{"formula": "rock-salt CrN", "xc": "OFR2", "remark": "the same as without the splitting, since it is a metal in OFR2", "highest vibrational frequency at Γ including longitudinal-transverse optical splitting [cm-1]": 551}
{"formula": "β-Bi2Mo2O9", "xc": "HSE06", "highest vibrational frequency at Γ including longitudinal-transverse optical splitting [cm-1]": 973}
{"formula": "rock-salt TmTe", "case": "4f states included as valence states", "xc": "PBE", "remark": "the same as without the splitting, since it is a metal in PBE", "highest vibrational frequency at Γ including longitudinal-transverse optical splitting [cm-1]": 119, "experiment": "zone-centre LO phonon 146 cm⁻¹ (IR reflectivity)"}
{"formula": "rock-salt TiN", "sg": "Fm-3m, no. 225", "xc": "HSE06", "remark": "the same as without the splitting, since it is a metal in HSE06", "highest vibrational frequency at Γ including longitudinal-transverse optical splitting [cm-1]": 550}
{"formula": "URu2Si2", "sg": "I4/mmm, no. 139", "xc": "r2SCAN+D4", "remark": "the same as without the splitting, since it is a metal in r²SCAN+D4", "highest vibrational frequency at Γ including longitudinal-transverse optical splitting [cm-1]": 426}
{"formula": "pyrophanite (MnTiO3)", "sg": "R-3", "xc": "BLYP", "highest vibrational frequency at Γ including longitudinal-transverse optical splitting [cm-1]": 645}
{"formula": "tetragonal BiOCl", "xc": "r2SCANh", "highest vibrational frequency at Γ including longitudinal-transverse optical splitting [cm-1]": 552}
{"formula": "EuPd2Si2", "sg": "I4/mmm, no. 139", "xc": "r2SCAN", "remark": "the same as without the splitting, since it is a metal in r²SCAN", "highest vibrational frequency at Γ including longitudinal-transverse optical splitting [cm-1]": 353}